First-principles data

Y$_{6}$P$_{5}$As [C2/m, #12]
functional: GGA-PBEsol
density of states within about 0.4 eV of the Fermi level: 0.133 states/eV per atom
shear modulus (Hill average): 60.43 GPa
Young's modulus (Hill average): 148.2 GPa
Poisson's ratio (Hill average): 0.226
longitudinal speed of sound in a polycrystal: 6.000 km/s
transverse speed of sound in a polycrystal: 3.570 km/s

BaAg2InSe4 [I-42m], neutral Ba vacancy, 32-atom cell
functional: optB88-vdW
remark: doubtful: the average over energy may be far from the value at the Fermi level itself, and can even change the other way
density of states within about 0.4 eV of the Fermi level: 0.411 states/eV per atom

Sc$_{2}$Co$_{3}$Pt intermetallic [P6$_{3}$/mmc, #194], neutral Co on the Pt site, 36-atom cell
functional: r²SCAN
density of states within about 0.4 eV of the Fermi level: 0.715 states/eV per atom
spin polarisation near the Fermi level: -38.15 %
net spin moment of the cell: 21.33 μB
largest spin moment on one atom: 1.554 μB

AgGa$_{2}$Al$_{5}$ intermetallic [C2/m, #12], Pt dopant on an Ag site, 1 in 4
functional: r2SCAN+SOC
density of states within about 0.4 eV of the Fermi level: 0.325 states/eV per atom

gold indium antimonide (Au$_{3}$In$_{3}$Sb) [R-3, #148], Cd dopant on an In site, 1 in 12
functional: HSE
remark: doubtful
density of states within about 0.4 eV of the Fermi level: 0.299 states/eV per atom

ZrRhAl$_{5}$ intermetallic [P4/mmm, #123]
functional: r2SCAN+SOC
density of states within about 0.4 eV of the Fermi level: 0.295 states/eV per atom

BC$_{2}$V$_{6}$ [R-3, #148]
functional: GGA-PBEsol
density of states within about 0.4 eV of the Fermi level: 0.740 states/eV per atom
energy of mixing from CV2 and BV2 in the P-3m1 structure: 3.987 meV/atom

YRh$_{2}$B$_{2}$C [Fmmm, #69]
functional: GGA-PBEsol
density of states within about 0.4 eV of the Fermi level: 0.364 states/eV per atom
shear modulus (Hill average): 52.59 GPa
Young's modulus (Hill average): 146.1 GPa
Poisson's ratio (Hill average): 0.389
longitudinal speed of sound in a polycrystal: 6.189 km/s
transverse speed of sound in a polycrystal: 2.640 km/s

PtZn$_{3}$ intermetallic [Pm-3m, #221], Cu dopant on a Pt site, 1 in 8
functional: r²SCAN
density of states within about 0.4 eV of the Fermi level: 0.275 states/eV per atom

L12 CrPt$_{3}$ [Pm-3m, #221], Pd dopant on a Cr site, 1 in 8
functional: r²SCAN
density of states within about 0.4 eV of the Fermi level: 1.151 states/eV per atom
spin polarisation near the Fermi level: 39.95 %
net spin moment of the cell: 20.26 μB
largest spin moment on one atom: 3.200 μB

magnesium rhodium zinc oxide (MgRh$_{3}$Zn$_{2}$O$_{8}$) [R-3m, #166]
functional: HSE
density of states within about 0.4 eV of the Fermi level: 0.222 states/eV per atom

Ir$_{2}$AgZn$_{9}$ intermetallic [P4/mmm, #123], Al dopant on a Zn site (site 1 of 4), 1 in 36
functional: GGA-PBEsol
density of states within about 0.4 eV of the Fermi level: 0.301 states/eV per atom

TiAu$_{5}$Zn$_{4}$ intermetallic [P4/mmm, #123]
functional: r²SCAN
remark: doubtful: two programs disagree under PBEsol
density of states within about 0.4 eV of the Fermi level: 0.346 states/eV per atom
largest spin moment on one atom: 0.752 μB

PtAg$_{3}$ intermetallic [Pm-3m, #221], Fe dopant on an Ag site, 16.7% Fe
functional: AM05
density of states within about 0.4 eV of the Fermi level: 0.647 states/eV per atom
spin polarisation near the Fermi level: -60.27 %
net spin moment of the cell: 3.789 μB
largest spin moment on one atom: 3.198 μB

hafnium zirconium platinum telluride (HfZrPtTe$_{6}$) [P3m1, #156], neutral Te monovacancy (site 4 of 6), 36-atom cell
functional: optB88-vdW
density of states within about 0.4 eV of the Fermi level: 0.334 states/eV per atom

Co$_{5}$PdNi$_{6}$ intermetallic [Cmmm, #65], neutral Co monovacancy (site 1 of 3), 36-atom cell
functional: r2SCAN+rVV10
density of states within about 0.4 eV of the Fermi level: 0.904 states/eV per atom
spin polarisation near the Fermi level: -70.69 %
net spin moment of the cell: 41.01 μB
largest spin moment on one atom: 2.100 μB

TiRhCoIn intermetallic [I-4m2, #119], Mn dopant on a Co site, 1 in 8
functional: r²SCAN
density of states within about 0.4 eV of the Fermi level: 0.395 states/eV per atom
spin polarisation near the Fermi level: -13.64 %
net spin moment of the cell: 1.151 μB
largest spin moment on one atom: 3.147 μB

Y2Pd5Ge2 [P4/mmm]
functional: HSE
density of states within about 0.4 eV of the Fermi level: 0.280 states/eV per atom

NiAs-type PtSn [P63/mmc], Ge substituting for Sn, 25% Ge
functional: r²SCAN
density of states within about 0.4 eV of the Fermi level: 0.369 states/eV per atom

Co3NiPt4 [P1]
functional: HISS
density of states within about 0.4 eV of the Fermi level: 0.263 states/eV per atom
spin polarisation near the Fermi level: -13.79 %
largest spin moment on one atom: 2.367 μB

TaW2S4Te2 [Cm]
functional: r2SCAN-L
density of states within about 0.4 eV of the Fermi level: 0.348 states/eV per atom

HfFePtAl intermetallic [F-43m, #216], neutral Hf on the Al site, 32-atom cell
functional: r²SCAN
density of states within about 0.4 eV of the Fermi level: 0.449 states/eV per atom
spin polarisation near the Fermi level: 21.30 %
net spin moment of the cell: 9.001 μB
largest spin moment on one atom: 1.582 μB

Ti$_{6}$InBi intermetallic [Amm2, #38], neutral In on the Ti site (site 4 of 4), 32-atom cell
functional: HISS
density of states within about 0.4 eV of the Fermi level: 0.709 states/eV per atom

Rh2CuNiAl2 [Fmm2]
functional: GGA-PBEsol
density of states within about 0.4 eV of the Fermi level: 0.663 states/eV per atom
energy of mixing from RhCuAl and RhNiAl in the Fmmm structure: 19.15 meV/atom

Pd$_{8}$Si$_{2}$P [P-1, #2]
functional: r2SCAN+SOC
density of states within about 0.4 eV of the Fermi level: 0.311 states/eV per atom

niobium rhodium sulfide (Nb$_{2}$RhS$_{6}$), neutral Rh monovacancy in a sheet, 45-atom cell
functional: rev-vdW-DF2
density of states within about 0.4 eV of the Fermi level: 0.447 states/eV per atom

Pt3TeSSe4 [P3m1]
functional: rVV10
density of states within about 0.4 eV of the Fermi level: 0.311 states/eV per atom

Ta2Mo2CN3 [P3m1], W substituting for Mo (next to 3 C and 3 N), 25% W
functional: GGA-PBEsol
density of states within about 0.4 eV of the Fermi level: 0.312 states/eV per atom

L12 ScIr$_{3}$, Hf dopant on a Sc site, 1 in 8
functional: r²SCAN
density of states within about 0.4 eV of the Fermi level: 0.869 states/eV per atom

Ru$_{5}$AuGa$_{6}$ intermetallic [Immm, #71]
functional: HISS
density of states within about 0.4 eV of the Fermi level: 0.223 states/eV per atom

MnFePd$_{3}$Ni$_{3}$ intermetallic [Pmmm, #47]
functional: r²SCAN
density of states within about 0.4 eV of the Fermi level: 0.531 states/eV per atom
spin polarisation near the Fermi level: -45.51 %
largest spin moment on one atom: 3.977 μB

BaMgIn$_{2}$Ga$_{2}$ intermetallic [P-3m1, #164]
functional: TPSS
density of states within about 0.4 eV of the Fermi level: 0.493 states/eV per atom